crystal; space group; functional; electron effective mass at 8° from [101] [m0]
Eu2CaB10O19; C2; r2SCAN; 35